First-principles data

Crystal; Case; Method; Remark; EB(Mo 3d5/2) (EF = 0, calibrated to one experimental line) [eV]; ΔBE(Mo 3d5/2) vs. the substrate peak [eV]; Initial-state contribution to the substrate-referenced molybdenum 3d5/2 binding-energy shift [eV]; Mo 3d5/2 final-state shift vs. the substrate line [eV]
Mo(110), with half a layer of O in threefold hollows (2×1); "surface Mo atom (bonded to O and 10 Mo, and to C and Ru of the adsorbate; 1.2 Å below the adsorbate-free surface's top heavy atom; one of 2 alike) beside reacted tricarbonyl(1,3-cyclohexadiene)ruthenium (split into C8H8O2Ru (on Mo and O) and CO (on Mo)), coverage 0.89 per nm²"; r2SCAN ΔSCF on r2SCAN+rVV10 geometries; "its lab check passed, but had no case like this; other products may be lower"; 227.81; -0.08; -0.07; -0.01